Computed values

We ran HSEsol on Al on Zn's site next to a vacancy of Zn in wurtzite ZnO (P63mc) (in its lowest form at each charge) (remark: not checked against measurements) and found that its relaxation volume in charge state +1 with the Fermi level at the valence band maximum is 1.0 Å³, its relaxation volume in charge state +1 with the Fermi level at the conduction band minimum is 3.4 Å³, its linear strain dependence of the formation energy under in-plane biaxial tension on (001), defect charge +1, Fermi level pinned at the valence band edge is 5 meV/%, its lowest slope of formation energy vs. tensile strain among defect orientations, uniaxial stress along [100], charge +1, Fermi level at the valence band maximum is -7 meV/% and its strain coefficient of the formation energy (tension positive) for uniaxial loading along [100] with free lateral relaxation, most positive over orientations, charge +1, Fermi level at EV is 6 meV/%.

When one Co atom on suspended single-layer 1H-WSe₂ containing one W vacancy is calculated with r²SCAN+rVV10 (remark: not checked against measurements; the atom falls into the opening, which then holds it; leaving the opening costs more), the crossing barrier from the upper face to the lower face, with the landed adatom as initial state is 0.00 eV and the through-sheet diffusion barrier from below, starting at the landing site is 0.00 eV.

We ran r²SCAN with semicore states on an O atom (bonded to 4 Zn at 1.89 to 2.02 Å) in amorphous indium zinc oxide with an atomic In:Zn ratio of 1:5 (melt-quench model no. 2, without defects) (remark: such values missed their lab check; a learned potential made the glass) and found that its C_Q(¹⁷O) is -1.49 MHz.

When the reaction SiH4(g) → SiH3* + H* (dissociative adsorption; SiH3 goes to the Al adatom and H to the N rest atom) at an adatom and the nearest rest atom (bare Al and bare N) on clean (2×2)-reconstructed AlN(000-1) with aluminum adatoms (1.00 nm² simulation cell) is calculated with RPBE//r²SCAN+rVV10 (remark: r2SCAN+rVV10 missed its lab check on barriers; a lower path may exist), the barrier height referenced to the adsorbed state is 0.15 eV, the transition-state energy relative to the separated reactants is -0.02 eV and the reverse activation barrier Ea(rev) is 2.30 eV.

We ran ωB97M-V/SMD//B3LYP-D4 on the formation of Zr(OH)₃(OP(O)(OH)₂) and NH₃ from H₃PO₄ and Zr(OH)₃(NH₂) in water (non-ionized species at 1 mol·L⁻¹ in pure water, solvent not modeled explicitly) (remark: checked against only a few measurements) and found that its reaction free energy at 25 °C is -89.6 kJ/mol and its electronic energy change of the reaction is -91.6 kJ/mol.

When Si on Hf's site next to a vacancy of O in monoclinic HfO2 (P21/c) (charge -1, spin 1/2, on the O site with 3 Hf at a mean 2.08 Å, about C1 symmetry, nucleus: Si with 2 O at 1.70 to 1.74 Å and 1 Hf at 2.75 Å, part of the defect and with the most spin) is calculated with PBEsol on HSE06 geometries, the net unpaired spin inside the atomic Voronoi polyhedron is 0.479 electrons.

We ran r²SCAN+rVV10 on adsorbed HI on clean NiAl(110) (undissociated, 1.08 molecules/nm²) (remark: at best metastable, as a reacted form is lower in r2SCAN+rVV10) and found that its E_def,surf is 0.01 eV, its adsorbate preparation energy is 0.15 eV, its interaction energy between the distorted adsorbate and distorted surface is -0.53 eV, its nonlocal dispersion contribution to the adsorption energy is -0.16 eV, its ZPE change on adsorption is -0.04 eV and its highest harmonic ν̃ of the adsorbate is 1234 cm-1.

We ran r²SCAN-D4//ωB97X-D3(BJ) on the gas-phase dissociative ionization e⁻ + GaBrI → GaI + Br⁺ + 2 e⁻ (remark: not checked against measurements) and found that its thermochemical threshold at 0 K is 13.72 eV.

When one HF molecule in FSG (SiOF) with 7 at.% F (modeled as Si₃₆F₈O₆₈) (at one supercell's bottleneck, ringed by 13 Si and 13 O atoms and centred 2.34 Å from the nearest atom of the empty host, with a closest H–O contact of 1.80 Å) is calculated with r²SCAN+rVV10 (remark: the glass is a bond-switching model), the length of the diffusive jump over the energy barrier is 2.5 Å, the maximum net host-atom displacement Δr_max for the jump is 0.4 Å, the single-hop migration barrier from the shallower site (coarser settings) is 0.08 eV and the Em of that single hop from its lower-energy site (coarser settings) is 0.11 eV.

When a Zn atom (bonded to 4 O; 3.00 Å from the defect) at interstitial H (charge -1; as H on metal; nearest metals Zn at 1.7 Å, In at 2.0 Å, In at 2.6 Å, Zn at 3.0 Å and Ga at 3.1 Å) in a-In–Ga–Zn–O with cation ratio In:Ga:Zn = 5:1:6 is calculated with r²SCAN (remark: not checked against measurements; a learned potential made the glass; usually not the lowest form at this charge; without the cell's charged background, about 0.2 eV higher per unit of positive charge; with the core hole its sign may differ), the Zn 1s binding energy shift in the initial-state approximation, relative to the Zn mean in the pristine film is 0.51 eV and the initial-state contribution to the Zn 1s binding energy shift, referenced to the same atom with no defect present is 0.21 eV.

We ran r²SCAN+rVV10 on wurtzite AlN with Ca on 4.17% of the cation sites and O on 4.17% of the anion sites (stress-free, one quasi-random Al46Ca2N46O2 cell, lowest unconstrained path found for polarization reversal in 48 formula units) (remark: not checked against measurements) and found that its switching barrier Eb is 83.1 meV per formula unit.

When the gas-phase dissociative ionization e⁻ + SiF(NH2) → SiF⁺ + NH2 + 2 e⁻ is calculated with CCSD(T)//ωB97X-D3(BJ) (remark: not checked against measurements), the thermochemical threshold at 0 K is 11.98 eV.

We ran HSE06 on HfO₂ (polar orthorhombic, No. 29) doped with Mg and Ta on 6.25% and 12.5% of the cation sites respectively (0 GPa, Hf₂₆Ta₄Mg₂O₆₄ quasirandom supercell, single configuration) (remark: not checked against measurements) and found that its a-axis lattice constant is 5.238 Å, its b-axis length is 5.005 Å and its cell length c is 5.045 Å.

We ran r²SCAN+rVV10 on a (110) superlattice of perovskite SrTiO3 and SrHfO3 (1 and 1 cation planes in turn, stress-free, space group P21) (remark: not checked against measurements) and found that its maximum displacement of oxygen atoms from their ideal sites is 0.33 Å.

When a substitutional zirconium atom (ZrC) in cubic diamond (carbon) is calculated with DD-RSH-CAM, the most positive stable charge state is 1 e and the minimum stable charge state is -1 e.

When the oxygen-oxygen pair (Oᵢ–Oᵢ) in α-aluminum(III) oxide (R-3c) (charge -1, spin 1/2, about C1 symmetry, nucleus: O with 3 Al at 1.85 to 1.91 Å and 1 O at 1.90 Å, part of the defect and with the most spin) is calculated with r²SCAN on HSE06 geometries (remark: this charge is never the stable one), the e²qQ/h for ¹⁷O is -6.77 MHz and the net unpaired spin inside the atomic Voronoi polyhedron is 0.459 electrons.

We ran binary-encounter-Bethe (BEB) theory on Hartree-Fock orbitals with an ωB97M-V threshold on gaseous GeBr2 (name: dibromogermylene) (remark: not checked against measurements) and found that its total EI cross section (70 eV) is 11.4 Å², its total EI cross section (100 eV) is 10.5 Å², its total EI cross section (200 eV) is 7.73 Å², its total EI cross section (500 eV) is 4.27 Å² and its total EI cross section (1000 eV) is 2.52 Å².

When a self-trapped-hole peroxide center with net charge +2 in amorphous In-Ga mixed oxide ([In]:[Ga] = 1:2) (on atoms within a few Å of an O site at the VBM, initially bonded to Ga (1.87 Å), In (2.02 Å) and In (2.05 Å), EF at the CBM, relative to the pristine film) is calculated with r²SCAN (remark: a learned potential made the glass; not checked against measurements, and a related check on crystals missed; one site in one model), the defect formation energy E^f[X^q] for q = +2 is 2.63 eV.

We ran r²SCAN+rVV10 on one NO molecule on suspended single-layer h-BN with a tetravacancy (one N plus its three neighbors) whose 6 edge atoms are substituted with O (remark: r2SCAN+rVV10 missed its lab check on the few such cases measured; a lower site may be missing) and found that its barrier to pass through the sheet from its deepest physisorption well is 0.62 eV.

When an O atom (bonded to 4 Zn; 3.14 Å from the defect) at interstitial H (charge -1; as a hydroxyl; nearest metals Ga at 2.4 Å, Zn at 2.5 Å, Zn at 2.5 Å, Zn at 2.6 Å and Zn at 3.0 Å) in amorphous gallium zinc oxide with an atomic Ga:Zn ratio of 1:5 is calculated with HSE06 on r²SCAN geometries (remark: such values missed their lab check; a learned potential made the glass; it may ionize in a larger cell; metals trap two of the electrons, and in HSE06 such forms are almost never as stable as charge +1; includes a lasting rearrangement of the glass), the C_Q(¹⁷O) is 1.53 MHz.

When the formation of the AlF₂(CO)⁺/F⁻ ion pair in electron collisions with free AlF₃(CO) molecules is calculated with CCSD(T)//ωB97X-D3(BJ) (remark: not checked against measurements), the thermochemical threshold at 0 K is 10.94 eV.

When surface-bound RuH₂(PF₃)₄ on aluminum-terminated RuAl(100) is calculated with optB88-vdW//rev-vdW-DF2 (remark: the same calculation in rev-vdW-DF2 missed its lab check; some starts fell apart, so it may be short-lived), the binding energy to the surface (negative if bound) is -0.83 eV and the formation energy w.r.t. Ru(s) + HF(g) + PH₃(g) + H₂(g) is -9.09 eV.

When sodium interstitial migration in HfN (hafnium(III) nitride) (Fm-3m) is calculated with r²SCAN (remark: not checked against measurements), the migration barrier in all three dimensions is 1.29 eV and the transition-state solution energy of Na, highest saddle, vs. elemental bulk Na is 10.94 eV.

We ran harmonic transition-state theory on optB88-vdW//rev-vdW-DF2 on *SiFI₂ → *SiI₂ + *F on t-MoSi₂(112) (tetragonal phase, Si-terminated) (remark: the same calculation in rev-vdW-DF2 missed its lab check on barriers; only an estimate, as no saddle converged) and found that its decadic logarithm of the forward rate coefficient in s⁻¹ at 200 °C is 7.7, its decadic logarithm of the forward rate coefficient in s⁻¹ at 300 °C is 8.6 and its decadic logarithm of the forward rate coefficient in s⁻¹ at 400 °C is 9.2.

When single Ca atom on suspended single-layer 1H-TaS₂ with one V_S in the top face is calculated with r²SCAN+rVV10 on rev-vdW-DF2 geometries (remark: not checked against measurements; noisy, as this method makes the sheet falsely magnetic), the crossing barrier from the upper face to the lower face, with the landed adatom as initial state is 4.48 eV and the through-sheet diffusion barrier from below, starting at the landing site is 4.49 eV.

We ran rev-vdW-DF2 on CH3NC(CH3)NCH adsorbed on Co(0001) and found that its q_ads (Bader) is -0.66 e, its work-function difference between the surface with and without the adsorbate, one adsorbate per 0.85 nm² is -1.61 eV and its highest unscaled harmonic adsorbate frequency ω_max is 3063 cm-1.

We ran r²SCAN+rVV10 on one H2 molecule in a-SiCN:H with 21 at.% H (modeled as Si₄₆N₃₂C₂₆H₂₈) (site of lowest insertion energy in one supercell, nearest atom of the unperturbed glass 2.42 Å from its center, tightest contact H–H 2.38 Å, thermal motion neglected) (remark: the glass is a bond-switching model; for the intact gas, which may also react with the glass) and found that its net Bader charge on the molecule is 0.00 e, its intramolecular bond length is 0.748 Å, its maximum displacement d_max of any glass atom is 0.01 Å and its glass strain energy is 0.00 eV.

When the Σ37 (610)[001] symmetric tilt grain boundary in fcc Ir is calculated with PBEsol with spin–orbit coupling + Landauer transport (remark: the same calculation in r2SCAN missed its lab check; may not be converged), the area-normalized resistance is 0.510 fΩ m², the 1 − T̄ (T̄ = mean electron transmission probability) is 49.6 % and the ballistic Landauer conductance per unit area is 0.9731 ×10¹⁵ S/m².

We ran r²SCAN+rVV10 on the band of the Ge-H stretch of GeH bonded to three Si (one mode per cell) at the reacting site before the step Si-H* + MoO2Cl2 → Si-MoO2Cl* + HCl on H/Si₀.₅Ge₀.₅(100)-(2×1) with two H per dimer (one on each atom) (slab model with a cell area of 1.2 nm²) (remark: not checked against measurements; this method's intensities are noisy on Si and Ge, and weak ones by twofold or more; one random arrangement of the alloy) and found that its integrated IR absorption intensity per cell, polarised along the surface normal is 36 km/mol.

We ran r²SCAN on an In atom (bonded to 5 O; 3.80 Å from the defect) at an O vacancy holding one H (charge -1; as H on metal; the missing O was bonded to 1 In and 3 Zn; nearest metals Ga at 1.5 Å, In at 1.8 Å, Zn at 2.5 Å, Zn at 2.6 Å and Zn at 3.3 Å) in a-In–Ga–Zn–O with cation ratio In:Ga:Zn = 1:1:4 (remark: not checked against measurements; a learned potential made the glass; metals trap two of the electrons, and in HSE06 such forms are almost never as stable as charge +1; without the cell's charged background, about 0.2 eV higher per unit of positive charge; with the core hole its sign may differ) and found that its In 1s binding energy shift in the initial-state approximation, relative to the In mean in the pristine film is -0.29 eV and its initial-state contribution to the In 1s binding energy shift, referenced to the same atom with no defect present is -0.14 eV.

When antipolar Pbca HfO₂ doped with 12.5 cat.% Ce that successively fills adjacent cation planes perpendicular to the b axis of the polar phase (Hf₂₈Ce₄O₆₄ supercell, cell shape and volume relaxed to zero stress) is calculated with HSE06 on r²SCAN+rVV10 geometries (remark: not checked against measurements), the HOMO offset relative to the polar orthorhombic Pca2_1 phase, with levels aligned at the anions is -0.11 eV and the ΔEC relative to the polar Pca21 phase (aligned at the anions) is 0.00 eV.

When the reaction CoCl₂(AsH₃)(g) + e⁻ → CoCl(AsH₃)⁺(g) + Cl(g) + 2e⁻ is calculated with CCSD(T)//ωB97X-D3(BJ) (remark: not checked against measurements), the thermochemical threshold at 0 K is 11.12 eV.